First-principles data

Q: What does transition-state theory on HSE06-D3(BJ)//r²SCAN+rVV10 give for the reaction O-H* + In(acac)3 → O-In(acac)2* + Hacac (first ligand exchange) on OH-terminated α-cristobalite SiO₂(101) with 4.9 OH nm⁻² as single silanols (1.63 nm² surface cell) (remark: r2SCAN+rVV10 missed its lab check on barriers; a higher saddle may lie on the way; the products lie above the transition state)?
A: The decadic logarithm of the unimolecular rate constant (s⁻¹) for reaction of the adsorbed complex at 100 °C is 9.0, the decadic logarithm of the unimolecular rate constant (s⁻¹) for reaction of the adsorbed complex at 200 °C is 9.8, the decadic logarithm of the unimolecular rate constant (s⁻¹) for reaction of the adsorbed complex at 300 °C is 10.3 and the decadic logarithm of the unimolecular rate constant (s⁻¹) for reaction of the adsorbed complex at 400 °C is 10.7.

Task: estimate the transition-state theory on HSE06-D3(BJ)//r²SCAN+rVV10 result for the etch step (*N)3Si(NH2) + HF(g) + NH3(g) → (*N)3SiF + NH3(g) + NH3(g) (HF replacing NH2, with NH3 as the proton's relay) on amorphous Si3N4 with 4.3 NH2 and 4.3 NH per nm² (at the Si that starts bonded to N at 1.73, N at 1.73, N at 1.79 and N at 1.79 Å, whose 1.73 Å bond breaks, 1.16 nm² cell) (remark: r2SCAN+rVV10 missed its lab check on barriers; a proton is already shared or passed in the adsorbed state; its edge-sharing tetrahedra may be unusually reactive; one patch of a glass that a learned potential made; one site of one small amorphous model; the surface is metastable, as it has a lower form).
Answer: decadic logarithm of the barrier-crossing rate constant in s⁻¹ from the adsorbed state at 25 °C -8.3, decadic logarithm of the barrier-crossing rate constant in s⁻¹ from the adsorbed state at 250 °C 0.8 and decadic logarithm of the barrier-crossing rate constant in s⁻¹ from the adsorbed state at 600 °C 5.7